Calculated properties

With r2SCAN, we obtain for the NbZn(1 0 0) surface [P4/mmm, no. 123] a surface energy σ of 2.39 J/m^2. Calculations on the L21 YPd$_{2}$Sn(1 1 0) surface with r2SCAN yield a surface energy σ of 1.05 J/m^2. With r2SCAN, we obtain for the cubic antiperovskite Mn$_{3}$CuN(1 1 1) surface a surface energy σ of 1.93 J/m^2. Calculations on the hexagonal ReB$_{2}$(11-20) surface [P6$_{3}$/mmc, no. 194] with PBE yield a surface energy σ of 3.68 J/m^2. Calculations on the (001) surface of Ca2TiO4 [Pnma] with r2SCAN yield a surface energy σ of 1.04 J/m^2. Calculations on the NaNdS$_{2}$(10-14) surface [R-3m, no. 166] with r2SCAN yield a surface energy σ of 0.48 J/m^2. Calculations on the Ir$_{3}$PdP(0 0 1) surface [I4/mmm, no. 139] with r2SCAN yield a surface energy σ of 1.07 J/m^2. Calculations on the (0001) surface of Ag3Au2Cd [P-62m] with r2SCAN yield a surface energy σ of 0.88 J/m^2. With r²SCAN+rVV10, we obtain for the (100) surface of NbRe2Sb [Fm-3m] (another cut) a surface energy σ of 2.97 J/m^2. With PBE, we obtain for the (311) surface of cubic Laves phase SrPd2 [Fd-3m] a surface energy σ of 0.94 J/m^2. With r2SCAN, we obtain for the Nb$_{2}$Si(2 1 1) surface [I4/mcm, no. 140] a surface energy σ of 2.53 J/m^2. With r2SCAN, we obtain for the cotunnite-type BaCl$_{2}$(1 1 1) surface a surface energy σ of 0.31 J/m^2.